DFT results

r2SCAN predicts that an O atom (bonded to 1 In, 1 Ga and 2 Zn; 2.91 Å from the defect) at interstitial H (charge +1; as a hydroxyl; nearest metals In at 2.6 Å, In at 2.6 Å, Zn at 2.8 Å, In at 2.8 Å and Zn at 3.0 Å) in low-density a-InGaZnO4 model with ρ = 4.75 g·cm⁻³ (remark: not checked against measurements; a learned potential made the glass; without the cell's charged background, about 0.2 eV higher per unit of positive charge; with the core hole its sign may differ) has an initial-state O 1s core-level shift (CLS) from the mean O binding energy in the defect-free film of 0.41 eV and an initial-state ΔBE(O 1s) vs. the same atom without the defect of 0.20 eV.